HSE06 on r²SCAN+rVV10 geometries run on rutile TiO2 with 2 Nd for Ti and 1 O vacancy in 16 formula units, lowest arrangement found, stress-free, space group P1 (remark: not checked against measurements; the rutile cell is partly reconstructed; the rutile cell can't hold a distortion that may lower it; 4f levels left out) finished: calculated E_gap = 3.73 eV
DFT (r2SCAN) run on Cl_i defect in amorphous In-Ga-Zn oxide, cation ratio In:Ga:Zn = 2:1:1, at a site where it rests at charge -1 as a chloride ion, with Cl bonded to Zn at 2.53 Å, Ga at 2.58 Å, In at 2.68 Å, Fermi level at the conduction band minimum, against ½Cl2 (remark: a learned potential made the glass; not checked against measurements; one site in one model) finished: E_f (q = -1) = -0.53 eV
ωB97M-V//ωB97X-D3(BJ) run on gas-phase fragmentation [Mn(O₂CH)]⁺ → Mn⁺ + O₂CH (remark: not checked against measurements) finished: reaction energy for dissociation at 0 K = 3.97 eV
PBE0-D3(BJ)//ωB97X-D3(BJ) run on gaseous Al(tBu)2, name: bis(tert-butyl)aluminium (remark: not checked against measurements) finished: vertical ionization energy = 6.51 eV, E(neutral) − E(anion) with both at the neutral equilibrium geometry = 0.63 eV, electron affinity E(optimized neutral) − E(optimized anion) = 0.99 eV, E(neutral) − E(anion) at the anion's equilibrium geometry = 1.23 eV
DFT (r2SCAN) run on Cl substituting for Ni at the Σ5 (310)[001] symmetric tilt grain boundary in fluorite NiSi₂, substituted for the most compressed Ni atom, one solute atom per 0.92 nm² of grain boundary (remark: not checked against measurements; the solute relaxes over 1 Å off that site) finished: E_seg relative to a substitutional site in bulk NiSi₂ (negative if bound) = -1.08 eV
r²SCAN+rVV10 run on amorphous HfO₂ surface with an OH density of 6.7 nm⁻², reaction [C4H9O3P]H* + Hf(NMe2)4 → [C4H9O3P]Hf(NMe2)3* + HNMe2 (Hf(NMe2)4 = tetrakis(dimethylamido)hafnium) at a full inhibitor layer of butylphosphonic acid (bound by BuPO3H2 + OH* → PC4H10O3* + H2O; 3.3 per nm²), less one molecule per cell,, cell footprint 1.19 nm² (remark: not checked against measurements; from a constrained structure, not a true saddle; one patch of a glass that a learned potential made; the top may be a constrained point on the way into the layer; the true top may be higher) finished: E_TS relative to the separated reactants = -0.53 eV, E_a from the adsorbed state = 0.49 eV
DFT (r2SCAN) run on a-InGaZnO (In:Ga:Zn = 2:1:2), Ga atom (bonded to 4 O; 2.56 Å from the defect) at an O vacancy holding two H (charge +2; as one H on metal and a hydroxyl; the missing O was bonded to 3 In and 1 Ga; nearest metals Ga at 1.8 Å, In at 2.3 Å, In at 2.5 Å, In at 2.5 Å and Ga at 3.6 Å) (remark: not checked against measurements; a learned potential made the glass; without the cell's charged background, about 0.2 eV higher per unit of positive charge; with the core hole its sign may differ) finished: Ga 1s XPS binding energy shift (initial-state approximation) referenced to the mean of all Ga sites in the defect-free film = 0.19 eV, Ga 1s binding energy shift in the initial-state approximation, relative to the same atom without the defect = 0.33 eV
r²SCAN+rVV10 run on beta-ZrF₄ (1̄11), reaction Zr* + 4 F* + 3 Al(CH3)3(g) → Zr vacancy + ZrF(CH3)3(g) + 3 AlF(CH3)2(g) at a top Zr atom (originally bonded to 6 F), simulation cell with a 1.80 nm² cross-section parallel to the surface (remark: this method missed its lab check on which materials etch) finished: net reaction energy per atom removed = 3.67 eV
rev-vdW-DF2//r²SCAN+rVV10 run on hydroxylated monoclinic ZrO2(-111), with 4.5 bridging OH per nm², HfCl4 adsorbed on a full inhibitor layer of ethanol (bound by EtOH + OH* → C2H5O* + H2O; 4.5 per nm²), 1.33 nm² cell (remark: not checked against measurements) finished: adsorption energy of the intact molecule, negative when bound = -0.34 eV
DFT (r2SCAN) run on a-InGaZnO₄ (cooling rate 270 K/ps), O atom (bonded to 1 In, 1 Ga and 1 Zn; 3.53 Å from the defect) at interstitial H (charge -1; as a hydroxyl; nearest metals Zn at 2.4 Å, Zn at 2.4 Å, In at 2.5 Å, Ga at 2.6 Å and In at 2.6 Å) (remark: such values missed their lab check; a learned potential made the glass; metals trap two of the electrons, and in HSE06 such forms are almost never as stable as charge +1; the sign means little, as η is near 1) finished: ¹⁷O quadrupole coupling constant (C_Q) = 5.52 MHz, quadrupolar asymmetry parameter η_Q = 0.95
optB88-vdW//rev-vdW-DF2 run on an adlayer of CH on Mo(321), 1.11 nm² cell (remark: the surface itself rearranges; at best metastable in rev-vdW-DF2) finished: mean formation energy per adsorbate at 11.7 per nm², against CH₄(g) and H₂(g) = 0.67 eV
HSE06 ΔSCF on r²SCAN+rVV10 geometries run on amorphous Si3N4 with 4.3 NH2 and 4.3 NH per nm², F atom (in F5Mo; bonded to Mo; F-Mo 1.88 Å; one of 4 alike) of reacted MoF6 (split into F5Mo (on N) and F (on Si)), coverage 0.86 per nm² (remark: not checked against measurements; one small patch, and a learned potential made the glass; the surface is metastable, as it has a lower form; other products may be lower) finished: F 1s CLS vs. Mo-bonded F in gas-phase MoF₆ = -4.45 eV